Task: estimate the LAK on r²SCAN geometries result for a Zn atom (bonded to 5 O; 3.30 Å from the defect) at interstitial H (charge +1; as a hydroxyl; nearest metals Zn at 2.2 Å, In at 2.5 Å, In at 2.6 Å, Ga at 2.6 Å and In at 2.7 Å) in InGaZnO4 with an amorphous structure (remark: such values missed their lab check; a learned potential made the glass).
Answer: quadrupole coupling C_Q of ⁶⁷Zn -22.8 MHz